Relaxed structures from a DFT study of Al(N(CH3)2)3 adsorbed on Al-terminated θ-CuAl2(001) precovered with 6.6 I per nm²

They can include metastable forms and reference structures, such as a clean host or a free molecule. Learned potentials proposed many of the starting structures, and made any amorphous part.

A slab (Al80Cu30I12), relaxed in rev-vdW-DF2 with the first 60 atoms held:
122
Lattice="13.5152 0 0 0 13.5152 0 0 0 22.5" pbc="T T F"
Al 2.275 0.068 6
Al 5.474 0.428 6
Al 13.447 2.275 6
Al 3.131 2.635 6
Al 7.681 2.771 6
Al 10.88 3.131 6
Al 5.338 4.978 6
Al 8.537 5.338 6
Al 13.087 5.474 6
Al 2.771 5.834 6
Al 10.744 7.681 6
Al 0.428 8.041 6
Al 4.978 8.177 6
Al 8.177 8.537 6
Al 2.635 10.384 6
Al 5.834 10.744 6
Al 10.384 10.88 6
Al 0.068 11.24 6
Al 8.041 13.087 6
Al 11.24 13.447 6
Cu 0 0 7.218
Cu 9.461 1.352 7.218
Cu 5.406 2.703 7.218
Cu 1.352 4.055 7.218
Cu 10.812 5.406 7.218
Cu 6.758 6.758 7.218
Cu 2.703 8.109 7.218
Cu 12.164 9.461 7.218
Cu 8.109 10.812 7.218
Cu 4.055 12.164 7.218
Al 3.987 0.924 8.435
Al 7.186 1.284 8.435
Al 11.736 1.419 8.435
Al 1.419 1.779 8.435
Al 9.393 3.627 8.435
Al 12.591 3.987 8.435
Al 3.627 4.122 8.435
Al 6.826 4.482 8.435
Al 1.284 6.33 8.435
Al 4.482 6.69 8.435
Al 9.033 6.826 8.435
Al 12.232 7.186 8.435
Al 6.69 9.033 8.435
Al 9.889 9.393 8.435
Al 0.924 9.529 8.435
Al 4.122 9.889 8.435
Al 12.096 11.736 8.435
Al 1.779 12.096 8.435
Al 6.33 12.232 8.435
Al 9.529 12.591 8.435
Cu 0 0 9.653
Cu 9.461 1.352 9.653
Cu 5.406 2.703 9.653
Cu 1.352 4.055 9.653
Cu 10.812 5.406 9.653
Cu 6.758 6.758 9.653
Cu 2.703 8.109 9.653
Cu 12.164 9.461 9.653
Cu 8.109 10.812 9.653
Cu 4.055 12.164 9.653
Al 5.518 0.41 10.737
Al 13.106 5.519 10.738
Al 0.411 8 10.739
Al 7.998 13.105 10.738
Al 2.339 0.167 10.772
Al 13.349 2.339 10.773
Al 7.678 2.795 10.846
Al 2.795 5.838 10.845
Al 10.72 7.678 10.845
Al 5.837 10.72 10.845
Al 0.166 11.177 10.771
Al 11.177 13.349 10.773
Al 3.174 2.68 10.893
Al 10.836 3.174 10.893
Al 5.342 4.98 10.887
Al 8.536 5.342 10.888
Al 4.979 8.173 10.887
Al 8.174 8.536 10.887
Al 2.679 10.341 10.892
Al 10.342 10.836 10.892
Cu 0.001 0.001 12.083
Cu 9.427 1.38 12.115
Cu 5.426 2.685 12.134
Cu 1.379 4.087 12.115
Cu 10.83 5.426 12.135
Cu 2.685 8.09 12.136
Cu 12.136 9.428 12.115
Cu 8.091 10.831 12.136
Cu 4.088 12.136 12.115
Cu 6.758 6.758 12.185
Al 11.72 1.426 12.928
Al 1.427 1.796 12.929
Al 12.091 11.72 12.927
Al 1.796 12.09 12.927
Al 4.481 0.741 13.247
Al 9.25 3.691 13.166
Al 3.691 4.267 13.162
Al 12.774 4.476 13.246
Al 0.739 9.033 13.25
Al 9.825 9.248 13.163
Al 4.267 9.825 13.163
Al 9.036 12.776 13.248
Al 6.699 4.51 13.317
Al 9.004 6.697 13.319
Al 4.512 6.819 13.319
Al 6.818 9.004 13.318
Al 7.247 1.415 13.404
Al 1.413 6.268 13.402
Al 12.101 7.246 13.403
Al 6.269 12.103 13.402
I 2.695 1.28 15.258
I 12.236 2.693 15.259
I 1.283 10.821 15.257
I 10.823 12.233 15.257
I 5.326 4.356 15.647
I 9.159 5.324 15.65
I 4.36 8.188 15.65
I 8.192 9.157 15.648
I 8.008 1.547 15.92
I 1.549 5.507 15.917
I 11.967 8.007 15.919
I 5.508 11.964 15.918

A slab (Al80Cu30I12), relaxed in rev-vdW-DF2 with the first 60 atoms held:
122
Lattice="13.5152 0 0 0 13.5152 0 0 0 22.5" pbc="T T F"
Al 2.275 0.068 6
Al 5.474 0.428 6
Al 13.447 2.275 6
Al 3.131 2.635 6
Al 7.681 2.771 6
Al 10.88 3.131 6
Al 5.338 4.978 6
Al 8.537 5.338 6
Al 13.087 5.474 6
Al 2.771 5.834 6
Al 10.744 7.681 6
Al 0.428 8.041 6
Al 4.978 8.177 6
Al 8.177 8.537 6
Al 2.635 10.384 6
Al 5.834 10.744 6
Al 10.384 10.88 6
Al 0.068 11.24 6
Al 8.041 13.087 6
Al 11.24 13.447 6
Cu 0 0 7.218
Cu 9.461 1.352 7.218
Cu 5.406 2.703 7.218
Cu 1.352 4.055 7.218
Cu 10.812 5.406 7.218
Cu 6.758 6.758 7.218
Cu 2.703 8.109 7.218
Cu 12.164 9.461 7.218
Cu 8.109 10.812 7.218
Cu 4.055 12.164 7.218
Al 3.987 0.924 8.435
Al 7.186 1.284 8.435
Al 11.736 1.419 8.435
Al 1.419 1.779 8.435
Al 9.393 3.627 8.435
Al 12.591 3.987 8.435
Al 3.627 4.122 8.435
Al 6.826 4.482 8.435
Al 1.284 6.33 8.435
Al 4.482 6.69 8.435
Al 9.033 6.826 8.435
Al 12.232 7.186 8.435
Al 6.69 9.033 8.435
Al 9.889 9.393 8.435
Al 0.924 9.529 8.435
Al 4.122 9.889 8.435
Al 12.096 11.736 8.435
Al 1.779 12.096 8.435
Al 6.33 12.232 8.435
Al 9.529 12.591 8.435
Cu 0 0 9.653
Cu 9.461 1.352 9.653
Cu 5.406 2.703 9.653
Cu 1.352 4.055 9.653
Cu 10.812 5.406 9.653
Cu 6.758 6.758 9.653
Cu 2.703 8.109 9.653
Cu 12.164 9.461 9.653
Cu 8.109 10.812 9.653
Cu 4.055 12.164 9.653
Al 5.515 0.411 10.739
Al 13.105 5.517 10.739
Al 0.41 7.998 10.739
Al 7.996 13.106 10.738
Al 2.339 0.167 10.771
Al 13.349 2.339 10.772
Al 7.677 2.794 10.846
Al 2.795 5.838 10.845
Al 10.721 7.677 10.845
Al 5.838 10.72 10.845
Al 0.167 11.176 10.772
Al 11.176 13.349 10.772
Al 3.174 2.68 10.892
Al 10.836 3.174 10.893
Al 5.342 4.979 10.888
Al 8.536 5.341 10.888
Al 4.979 8.173 10.888
Al 8.174 8.535 10.887
Al 2.679 10.341 10.893
Al 10.342 10.836 10.893
Cu 0 0 12.082
Cu 9.429 1.379 12.114
Cu 5.425 2.684 12.135
Cu 1.379 4.087 12.114
Cu 10.831 5.425 12.135
Cu 2.684 8.09 12.135
Cu 12.136 9.428 12.114
Cu 8.09 10.83 12.134
Cu 4.087 12.136 12.114
Cu 6.758 6.758 12.184
Al 11.721 1.426 12.928
Al 1.427 1.795 12.927
Al 12.091 11.72 12.928
Al 1.795 12.089 12.928
Al 9.249 3.691 13.165
Al 3.691 4.266 13.164
Al 12.776 4.479 13.248
Al 0.741 9.037 13.248
Al 9.825 9.249 13.164
Al 4.266 9.824 13.164
Al 9.042 12.773 13.245
Al 4.482 0.739 13.25
Al 6.698 4.511 13.317
Al 9.005 6.698 13.317
Al 4.511 6.816 13.317
Al 6.817 9.004 13.317
Al 7.247 1.408 13.399
Al 1.412 6.269 13.401
Al 12.103 7.247 13.402
Al 6.27 12.102 13.401
I 2.693 1.281 15.258
I 12.234 2.693 15.259
I 1.283 10.822 15.259
I 10.824 12.234 15.259
I 5.327 4.357 15.648
I 9.159 5.329 15.649
I 4.358 8.189 15.648
I 8.19 9.16 15.648
I 8.01 1.549 15.915
I 1.548 5.507 15.918
I 11.967 8.01 15.919
I 5.508 11.967 15.919

A slab (Al80Cu30I12), relaxed in rev-vdW-DF2 with the first 60 atoms held:
122
Lattice="13.5152 0 0 0 13.5152 0 0 0 22.5" pbc="T T F"
Al 2.275 0.068 6
Al 5.474 0.428 6
Al 13.447 2.275 6
Al 3.131 2.635 6
Al 7.681 2.771 6
Al 10.88 3.131 6
Al 5.338 4.978 6
Al 8.537 5.338 6
Al 13.087 5.474 6
Al 2.771 5.834 6
Al 10.744 7.681 6
Al 0.428 8.041 6
Al 4.978 8.177 6
Al 8.177 8.537 6
Al 2.635 10.384 6
Al 5.834 10.744 6
Al 10.384 10.88 6
Al 0.068 11.24 6
Al 8.041 13.087 6
Al 11.24 13.447 6
Cu 0 0 7.218
Cu 9.461 1.352 7.218
Cu 5.406 2.703 7.218
Cu 1.352 4.055 7.218
Cu 10.812 5.406 7.218
Cu 6.758 6.758 7.218
Cu 2.703 8.109 7.218
Cu 12.164 9.461 7.218
Cu 8.109 10.812 7.218
Cu 4.055 12.164 7.218
Al 3.987 0.924 8.435
Al 7.186 1.284 8.435
Al 11.736 1.419 8.435
Al 1.419 1.779 8.435
Al 9.393 3.627 8.435
Al 12.591 3.987 8.435
Al 3.627 4.122 8.435
Al 6.826 4.482 8.435
Al 1.284 6.33 8.435
Al 4.482 6.69 8.435
Al 9.033 6.826 8.435
Al 12.232 7.186 8.435
Al 6.69 9.033 8.435
Al 9.889 9.393 8.435
Al 0.924 9.529 8.435
Al 4.122 9.889 8.435
Al 12.096 11.736 8.435
Al 1.779 12.096 8.435
Al 6.33 12.232 8.435
Al 9.529 12.591 8.435
Cu 0 0 9.653
Cu 9.461 1.352 9.653
Cu 5.406 2.703 9.653
Cu 1.352 4.055 9.653
Cu 10.812 5.406 9.653
Cu 6.758 6.758 9.653
Cu 2.703 8.109 9.653
Cu 12.164 9.461 9.653
Cu 8.109 10.812 9.653
Cu 4.055 12.164 9.653
Al 5.513 0.411 10.739
Al 13.106 5.52 10.737
Al 0.411 8.001 10.738
Al 7.994 13.107 10.736
Al 2.339 0.166 10.772
Al 13.349 2.338 10.774
Al 7.676 2.793 10.849
Al 2.794 5.837 10.846
Al 10.72 7.676 10.844
Al 5.837 10.72 10.845
Al 0.167 11.176 10.771
Al 11.177 13.348 10.771
Al 3.175 2.679 10.893
Al 10.835 3.171 10.893
Al 5.34 4.978 10.889
Al 8.534 5.34 10.886
Al 4.979 8.173 10.888
Al 8.175 8.535 10.887
Al 2.68 10.341 10.892
Al 10.341 10.835 10.896
Cu 9.428 1.376 12.114
Cu 5.423 2.681 12.135
Cu 1.38 4.084 12.115
Cu 10.826 5.421 12.134
Cu 2.683 8.089 12.135
Cu 12.136 9.426 12.115
Cu 8.09 10.828 12.133
Cu 4.087 12.135 12.114
Cu 0 13.513 12.083
Cu 6.757 6.755 12.181
Al 11.717 1.418 12.928
Al 1.426 1.792 12.928
Al 12.095 11.717 12.931
Al 1.797 12.087 12.927
Al 9.246 3.685 13.165
Al 3.691 4.263 13.169
Al 12.769 4.465 13.237
Al 9.824 9.245 13.165
Al 4.262 9.824 13.166
Al 9.048 12.768 13.24
Al 4.484 0.735 13.253
Al 6.699 4.506 13.316
Al 9.001 6.69 13.32
Al 4.51 6.817 13.315
Al 0.736 9.024 13.253
Al 6.811 9.004 13.311
Al 7.248 1.405 13.402
Al 1.407 6.263 13.402
Al 12.104 7.237 13.394
Al 6.273 12.101 13.397
I 2.688 1.272 15.259
I 12.226 2.691 15.256
I 1.283 10.813 15.255
I 10.828 12.232 15.259
I 5.318 4.344 15.644
I 8.193 9.158 15.639
I 9.148 5.322 15.652
I 4.36 8.179 15.65
I 8.009 1.539 15.918
I 1.548 5.499 15.915
I 11.962 8 15.909
I 5.502 11.959 15.912

A slab (Al81C6Cu30H18I12N3), relaxed in rev-vdW-DF2 with the first 60 atoms held:
150
Lattice="13.5152 0 0 0 13.5152 0 0 0 27.5" pbc="T T F"
Al 2.275 0.068 6
Al 5.474 0.428 6
Al 13.447 2.275 6
Al 3.131 2.635 6
Al 7.681 2.771 6
Al 10.88 3.131 6
Al 5.338 4.978 6
Al 8.537 5.338 6
Al 13.087 5.474 6
Al 2.771 5.834 6
Al 10.744 7.681 6
Al 0.428 8.041 6
Al 4.978 8.177 6
Al 8.177 8.537 6
Al 2.635 10.384 6
Al 5.834 10.744 6
Al 10.384 10.88 6
Al 0.068 11.24 6
Al 8.041 13.087 6
Al 11.24 13.447 6
Cu 0 0 7.218
Cu 9.461 1.352 7.218
Cu 5.406 2.703 7.218
Cu 1.352 4.055 7.218
Cu 10.812 5.406 7.218
Cu 6.758 6.758 7.218
Cu 2.703 8.109 7.218
Cu 12.164 9.461 7.218
Cu 8.109 10.812 7.218
Cu 4.055 12.164 7.218
Al 3.987 0.924 8.435
Al 7.186 1.284 8.435
Al 11.736 1.419 8.435
Al 1.419 1.779 8.435
Al 9.393 3.627 8.435
Al 12.591 3.987 8.435
Al 3.627 4.122 8.435
Al 6.826 4.482 8.435
Al 1.284 6.33 8.435
Al 4.482 6.69 8.435
Al 9.033 6.826 8.435
Al 12.232 7.186 8.435
Al 6.69 9.033 8.435
Al 9.889 9.393 8.435
Al 0.924 9.529 8.435
Al 4.122 9.889 8.435
Al 12.096 11.736 8.435
Al 1.779 12.096 8.435
Al 6.33 12.232 8.435
Al 9.529 12.591 8.435
Cu 0 0 9.653
Cu 9.461 1.352 9.653
Cu 5.406 2.703 9.653
Cu 1.352 4.055 9.653
Cu 10.812 5.406 9.653
Cu 6.758 6.758 9.653
Cu 2.703 8.109 9.653
Cu 12.164 9.461 9.653
Cu 8.109 10.812 9.653
Cu 4.055 12.164 9.653
Al 5.517 0.411 10.739
Al 13.106 5.518 10.738
Al 0.411 8 10.743
Al 7.999 13.104 10.741
Al 2.339 0.169 10.769
Al 13.35 2.338 10.773
Al 7.678 2.793 10.847
Al 2.794 5.84 10.844
Al 10.716 7.679 10.845
Al 5.837 10.721 10.847
Al 0.168 11.177 10.77
Al 11.176 13.346 10.77
Al 3.174 2.68 10.894
Al 10.835 3.171 10.891
Al 5.342 4.981 10.887
Al 8.535 5.341 10.886
Al 4.98 8.174 10.886
Al 8.169 8.537 10.89
Al 2.682 10.343 10.893
Al 10.339 10.834 10.895
Cu 0 0.001 12.081
Cu 9.427 1.374 12.114
Cu 5.426 2.684 12.133
Cu 1.381 4.086 12.117
Cu 10.829 5.423 12.132
Cu 2.688 8.095 12.138
Cu 12.136 9.428 12.113
Cu 8.087 10.829 12.139
Cu 4.088 12.14 12.113
Cu 6.756 6.761 12.183
Al 11.719 1.421 12.926
Al 1.428 1.793 12.931
Al 12.093 11.719 12.928
Al 1.796 12.095 12.924
Al 4.473 0.744 13.249
Al 9.255 3.686 13.164
Al 3.696 4.277 13.154
Al 12.77 4.461 13.24
Al 0.743 9.051 13.249
Al 9.822 9.245 13.164
Al 4.27 9.828 13.168
Al 6.713 4.51 13.3
Al 9.004 6.695 13.319
Al 4.513 6.83 13.331
Al 6.812 9.003 13.328
Al 9.04 12.771 13.251
Al 7.244 1.404 13.4
Al 1.396 6.278 13.386
Al 12.119 7.235 13.376
Al 6.268 12.11 13.405
I 2.693 1.299 15.271
I 12.219 2.679 15.26
I 1.302 10.838 15.259
I 10.831 12.223 15.262
I 5.364 4.345 15.628
I 9.163 5.334 15.656
I 4.357 8.138 15.686
I 8.185 9.158 15.66
I 8.015 1.533 15.919
I 1.546 5.451 15.933
I 11.986 8.008 15.894
I 5.488 11.953 15.92
H 11.554 5.232 17.797
H 2.322 9.222 17.891
H 0.654 8.637 18.123
H 3.651 3.503 18.171
H 12.855 4.085 18.215
H 3.978 5.225 18.495
C 12.205 4.875 18.622
C 1.609 8.816 18.64
C 3.567 4.304 18.936
H 11.488 7.446 18.986
H 1.585 2.467 19.123
Al 1.271 6.018 19.107
N 12.992 5.953 19.184
N 2.111 7.599 19.242
H 4.175 8.118 19.156
H 11.542 4.411 19.382
N 2.195 4.494 19.358
H 1.449 9.614 19.395
C 12.164 7.002 19.746
H 4.219 4.008 19.783
C 1.615 3.275 19.886
C 3.398 7.794 19.881
H 0.59 3.447 20.242
H 12.783 7.808 20.165
H 3.745 6.866 20.358
H 11.52 6.612 20.56
H 2.208 2.886 20.738
H 3.343 8.575 20.665

A slab (Al81C6Cu30H18I12N3), relaxed in rev-vdW-DF2 with the first 60 atoms held:
150
Lattice="13.5152 0 0 0 13.5152 0 0 0 27.5" pbc="T T F"
Al 2.275 0.068 6
Al 5.474 0.428 6
Al 13.447 2.275 6
Al 3.131 2.635 6
Al 7.681 2.771 6
Al 10.88 3.131 6
Al 5.338 4.978 6
Al 8.537 5.338 6
Al 13.087 5.474 6
Al 2.771 5.834 6
Al 10.744 7.681 6
Al 0.428 8.041 6
Al 4.978 8.177 6
Al 8.177 8.537 6
Al 2.635 10.384 6
Al 5.834 10.744 6
Al 10.384 10.88 6
Al 0.068 11.24 6
Al 8.041 13.087 6
Al 11.24 13.447 6
Cu 0 0 7.218
Cu 9.461 1.352 7.218
Cu 5.406 2.703 7.218
Cu 1.352 4.055 7.218
Cu 10.812 5.406 7.218
Cu 6.758 6.758 7.218
Cu 2.703 8.109 7.218
Cu 12.164 9.461 7.218
Cu 8.109 10.812 7.218
Cu 4.055 12.164 7.218
Al 3.987 0.924 8.435
Al 7.186 1.284 8.435
Al 11.736 1.419 8.435
Al 1.419 1.779 8.435
Al 9.393 3.627 8.435
Al 12.591 3.987 8.435
Al 3.627 4.122 8.435
Al 6.826 4.482 8.435
Al 1.284 6.33 8.435
Al 4.482 6.69 8.435
Al 9.033 6.826 8.435
Al 12.232 7.186 8.435
Al 6.69 9.033 8.435
Al 9.889 9.393 8.435
Al 0.924 9.529 8.435
Al 4.122 9.889 8.435
Al 12.096 11.736 8.435
Al 1.779 12.096 8.435
Al 6.33 12.232 8.435
Al 9.529 12.591 8.435
Cu 0 0 9.653
Cu 9.461 1.352 9.653
Cu 5.406 2.703 9.653
Cu 1.352 4.055 9.653
Cu 10.812 5.406 9.653
Cu 6.758 6.758 9.653
Cu 2.703 8.109 9.653
Cu 12.164 9.461 9.653
Cu 8.109 10.812 9.653
Cu 4.055 12.164 9.653
Al 5.515 0.411 10.74
Al 13.107 5.516 10.736
Al 0.41 7.998 10.74
Al 7.996 13.105 10.738
Al 2.34 0.163 10.771
Al 13.35 2.336 10.773
Al 7.675 2.792 10.845
Al 2.794 5.836 10.846
Al 10.718 7.679 10.847
Al 5.838 10.721 10.844
Al 0.168 11.177 10.773
Al 11.175 13.348 10.77
Al 3.174 2.676 10.888
Al 10.838 3.172 10.893
Al 5.342 4.98 10.884
Al 8.534 5.339 10.887
Al 4.979 8.173 10.891
Al 8.171 8.536 10.885
Al 2.682 10.339 10.896
Al 10.342 10.836 10.889
Cu 9.425 1.381 12.119
Cu 5.427 2.685 12.14
Cu 1.379 4.08 12.112
Cu 10.832 5.422 12.128
Cu 2.683 8.086 12.134
Cu 12.141 9.433 12.106
Cu 8.091 10.83 12.137
Cu 4.093 12.134 12.122
Cu 0.002 13.511 12.083
Cu 6.756 6.757 12.185
Al 11.72 1.419 12.925
Al 1.432 1.789 12.928
Al 12.085 11.721 12.929
Al 1.798 12.089 12.931
Al 9.243 3.696 13.156
Al 3.687 4.263 13.154
Al 12.77 4.451 13.237
Al 0.748 9.056 13.243
Al 9.834 9.252 13.161
Al 4.269 9.818 13.163
Al 9.03 12.775 13.248
Al 4.503 0.734 13.258
Al 6.678 4.518 13.333
Al 9.009 6.715 13.301
Al 4.506 6.803 13.315
Al 6.828 9.002 13.322
Al 7.254 1.422 13.424
Al 1.402 6.264 13.398
Al 12.138 7.23 13.355
Al 6.269 12.086 13.422
I 2.721 1.301 15.258
I 12.251 2.655 15.26
I 1.253 10.849 15.271
I 10.793 12.203 15.263
I 9.222 5.296 15.612
I 4.292 8.229 15.624
I 5.364 4.405 15.69
I 8.144 9.096 15.678
I 8.015 1.56 15.944
I 1.527 5.509 15.928
I 11.946 8.024 15.863
I 5.532 11.961 15.948
H 11.534 4.376 17.795
H 6.421 7.275 17.77
H 7.426 5.857 18.141
H 11.5 10.315 18.095
H 12.241 5.949 18.222
H 9.753 10.102 18.363
C 11.639 5.119 18.614
C 6.996 6.771 18.574
H 9.3 3.749 18.724
C 10.739 9.988 18.835
H 6.946 9.46 18.891
N 10.343 5.573 19.079
Al 9.784 7.28 19.074
N 8.028 7.638 19.112
H 13.088 8.652 19.065
N 10.966 8.619 19.255
H 12.212 4.623 19.425
H 6.268 6.473 19.356
C 9.522 4.467 19.542
C 7.463 8.857 19.666
H 10.796 10.693 19.689
C 12.295 8.439 19.813
H 8.565 4.824 19.947
H 8.242 9.484 20.122
H 12.438 7.41 20.171
H 10.036 3.897 20.341
H 6.715 8.627 20.451
H 12.465 9.121 20.67

A slab (Al81C6Cu30H18I12N3), relaxed in rev-vdW-DF2 with the first 60 atoms held:
150
Lattice="13.5152 0 0 0 13.5152 0 0 0 27.5" pbc="T T F"
Al 2.275 0.068 6
Al 5.474 0.428 6
Al 13.447 2.275 6
Al 3.131 2.635 6
Al 7.681 2.771 6
Al 10.88 3.131 6
Al 5.338 4.978 6
Al 8.537 5.338 6
Al 13.087 5.474 6
Al 2.771 5.834 6
Al 10.744 7.681 6
Al 0.428 8.041 6
Al 4.978 8.177 6
Al 8.177 8.537 6
Al 2.635 10.384 6
Al 5.834 10.744 6
Al 10.384 10.88 6
Al 0.068 11.24 6
Al 8.041 13.087 6
Al 11.24 13.447 6
Cu 0 0 7.218
Cu 9.461 1.352 7.218
Cu 5.406 2.703 7.218
Cu 1.352 4.055 7.218
Cu 10.812 5.406 7.218
Cu 6.758 6.758 7.218
Cu 2.703 8.109 7.218
Cu 12.164 9.461 7.218
Cu 8.109 10.812 7.218
Cu 4.055 12.164 7.218
Al 3.987 0.924 8.435
Al 7.186 1.284 8.435
Al 11.736 1.419 8.435
Al 1.419 1.779 8.435
Al 9.393 3.627 8.435
Al 12.591 3.987 8.435
Al 3.627 4.122 8.435
Al 6.826 4.482 8.435
Al 1.284 6.33 8.435
Al 4.482 6.69 8.435
Al 9.033 6.826 8.435
Al 12.232 7.186 8.435
Al 6.69 9.033 8.435
Al 9.889 9.393 8.435
Al 0.924 9.529 8.435
Al 4.122 9.889 8.435
Al 12.096 11.736 8.435
Al 1.779 12.096 8.435
Al 6.33 12.232 8.435
Al 9.529 12.591 8.435
Cu 0 0 9.653
Cu 9.461 1.352 9.653
Cu 5.406 2.703 9.653
Cu 1.352 4.055 9.653
Cu 10.812 5.406 9.653
Cu 6.758 6.758 9.653
Cu 2.703 8.109 9.653
Cu 12.164 9.461 9.653
Cu 8.109 10.812 9.653
Cu 4.055 12.164 9.653
Al 5.517 0.41 10.741
Al 13.105 5.515 10.741
Al 0.409 7.996 10.741
Al 7.999 13.104 10.738
Al 2.339 0.167 10.771
Al 13.348 2.338 10.771
Al 7.678 2.794 10.845
Al 2.798 5.837 10.846
Al 10.72 7.678 10.845
Al 5.839 10.722 10.846
Al 0.168 11.178 10.771
Al 11.176 13.349 10.772
Al 3.175 2.679 10.893
Al 10.834 3.172 10.892
Al 5.345 4.978 10.89
Al 8.536 5.342 10.887
Al 4.982 8.174 10.888
Al 8.173 8.536 10.886
Al 2.681 10.343 10.894
Al 10.342 10.836 10.892
Cu 0 0.002 12.082
Cu 9.427 1.378 12.114
Cu 5.428 2.683 12.138
Cu 1.381 4.085 12.113
Cu 10.829 5.42 12.134
Cu 2.688 8.092 12.134
Cu 12.139 9.433 12.11
Cu 8.091 10.829 12.137
Cu 4.09 12.137 12.116
Cu 6.762 6.756 12.184
Al 11.719 1.423 12.931
Al 1.425 1.795 12.929
Al 12.09 11.722 12.927
Al 1.797 12.096 12.93
Al 9.244 3.692 13.164
Al 3.692 4.263 13.164
Al 12.773 4.459 13.245
Al 0.753 9.067 13.239
Al 9.83 9.244 13.161
Al 4.273 9.823 13.162
Al 9.032 12.775 13.249
Al 4.48 0.74 13.253
Al 6.697 4.511 13.327
Al 9.01 6.7 13.323
Al 4.512 6.808 13.309
Al 6.827 8.999 13.324
Al 7.248 1.412 13.409
Al 1.402 6.276 13.382
Al 12.145 7.231 13.354
Al 6.268 12.101 13.41
I 2.689 1.292 15.263
I 12.219 2.687 15.269
I 1.28 10.848 15.267
I 10.819 12.233 15.256
I 4.358 8.179 15.636
I 5.332 4.359 15.663
I 9.167 5.356 15.666
I 8.163 9.161 15.67
I 8.016 1.553 15.926
I 1.527 5.51 15.904
I 11.977 8.076 15.889
I 5.493 11.971 15.927
H 12.423 4.759 17.934
H 2.35 9.509 17.879
H 10.032 10.229 17.928
H 1.891 7.804 18.107
H 11.082 5.882 18.259
H 11.695 10.738 18.324
C 1.952 8.778 18.614
C 11.952 5.391 18.718
C 10.796 10.254 18.735
H 9.172 8.082 18.885
H 0.976 11.288 18.967
H 1.094 5.118 19.119
Al 12.712 8.142 19.061
N 0.657 9.188 19.12
N 12.886 6.364 19.246
N 11.099 8.924 19.224
H 2.708 8.702 19.423
H 11.584 4.707 19.51
H 10.392 10.902 19.539
C 9.914 8.234 19.697
C 0.7 10.51 19.712
C 0.531 5.737 19.85
H 10.173 7.25 20.112
H 13.243 10.783 20.146
H 1.22 6.491 20.256
H 9.406 8.814 20.493
H 1.456 10.564 20.521
H 0.236 5.066 20.682

A slab (Al81C6Cu30H18I12N3), relaxed in rev-vdW-DF2 with the first 60 atoms held:
150
Lattice="13.5152 0 0 0 13.5152 0 0 0 27.5" pbc="T T F"
Al 2.275 0.068 6
Al 5.474 0.428 6
Al 13.447 2.275 6
Al 3.131 2.635 6
Al 7.681 2.771 6
Al 10.88 3.131 6
Al 5.338 4.978 6
Al 8.537 5.338 6
Al 13.087 5.474 6
Al 2.771 5.834 6
Al 10.744 7.681 6
Al 0.428 8.041 6
Al 4.978 8.177 6
Al 8.177 8.537 6
Al 2.635 10.384 6
Al 5.834 10.744 6
Al 10.384 10.88 6
Al 0.068 11.24 6
Al 8.041 13.087 6
Al 11.24 13.447 6
Cu 0 0 7.218
Cu 9.461 1.352 7.218
Cu 5.406 2.703 7.218
Cu 1.352 4.055 7.218
Cu 10.812 5.406 7.218
Cu 6.758 6.758 7.218
Cu 2.703 8.109 7.218
Cu 12.164 9.461 7.218
Cu 8.109 10.812 7.218
Cu 4.055 12.164 7.218
Al 3.987 0.924 8.435
Al 7.186 1.284 8.435
Al 11.736 1.419 8.435
Al 1.419 1.779 8.435
Al 9.393 3.627 8.435
Al 12.591 3.987 8.435
Al 3.627 4.122 8.435
Al 6.826 4.482 8.435
Al 1.284 6.33 8.435
Al 4.482 6.69 8.435
Al 9.033 6.826 8.435
Al 12.232 7.186 8.435
Al 6.69 9.033 8.435
Al 9.889 9.393 8.435
Al 0.924 9.529 8.435
Al 4.122 9.889 8.435
Al 12.096 11.736 8.435
Al 1.779 12.096 8.435
Al 6.33 12.232 8.435
Al 9.529 12.591 8.435
Cu 0 0 9.653
Cu 9.461 1.352 9.653
Cu 5.406 2.703 9.653
Cu 1.352 4.055 9.653
Cu 10.812 5.406 9.653
Cu 6.758 6.758 9.653
Cu 2.703 8.109 9.653
Cu 12.164 9.461 9.653
Cu 8.109 10.812 9.653
Cu 4.055 12.164 9.653
Al 5.518 0.411 10.738
Al 13.105 5.517 10.738
Al 0.409 7.997 10.738
Al 7.999 13.106 10.738
Al 2.339 0.166 10.773
Al 13.348 2.339 10.771
Al 7.678 2.794 10.845
Al 2.799 5.836 10.843
Al 10.723 7.676 10.845
Al 5.838 10.725 10.847
Al 0.164 11.178 10.773
Al 11.177 13.351 10.774
Al 3.176 2.679 10.891
Al 10.835 3.173 10.891
Al 5.344 4.977 10.89
Al 8.535 5.342 10.883
Al 4.983 8.175 10.884
Al 8.178 8.536 10.886
Al 2.675 10.344 10.889
Al 10.34 10.839 10.892
Cu -0.001 0.001 12.084
Cu 9.427 1.379 12.116
Cu 5.428 2.684 12.135
Cu 1.379 4.086 12.112
Cu 10.827 5.425 12.136
Cu 2.685 8.093 12.13
Cu 12.133 9.43 12.118
Cu 8.087 10.836 12.133
Cu 4.086 12.138 12.115
Cu 6.761 6.757 12.183
Al 11.72 1.43 12.932
Al 1.427 1.795 12.926
Al 12.088 11.723 12.928
Al 1.793 12.089 12.932
Al 4.471 0.745 13.243
Al 9.243 3.691 13.157
Al 3.687 4.259 13.168
Al 12.773 4.48 13.244
Al 0.743 9.047 13.241
Al 9.823 9.247 13.156
Al 4.264 9.825 13.152
Al 6.697 4.511 13.326
Al 9.003 6.688 13.323
Al 4.508 6.805 13.296
Al 6.814 9.004 13.31
Al 9.035 12.776 13.25
Al 7.246 1.411 13.411
Al 1.397 6.28 13.37
Al 12.101 7.249 13.404
Al 6.264 12.111 13.411
I 2.68 1.271 15.262
I 12.224 2.718 15.265
I 1.311 10.802 15.269
I 10.847 12.272 15.261
I 5.305 4.326 15.65
I 4.43 8.156 15.641
I 8.257 9.236 15.615
I 9.124 5.368 15.679
I 8.002 1.555 15.936
I 1.573 5.533 15.888
I 11.979 7.993 15.93
I 5.496 11.954 15.934
H 6.952 7.478 17.716
H 1.096 8.108 17.932
H 3.546 2.72 18.052
H 6.599 5.797 18.173
H 2.738 8.712 18.266
H 2.23 3.864 18.418
C 6.625 6.828 18.553
C 1.875 8.201 18.717
H 5.562 9.319 18.691
C 3.136 3.399 18.831
H 5.833 3.168 18.963
H 0.319 6.021 19.073
Al 3.882 6.174 19.108
N 5.33 7.235 19.065
N 4.111 4.397 19.224
N 2.25 6.903 19.247
H 7.41 6.89 19.335
C 5.343 8.614 19.52
H 1.464 8.858 19.511
H 2.837 2.76 19.687
C 5.324 3.78 19.736
C 1.111 6.213 19.827
H 4.377 8.895 19.962
H 6.035 4.539 20.092
H 1.413 5.249 20.26
H 6.124 8.772 20.29
H 5.098 3.107 20.587
H 0.65 6.815 20.635
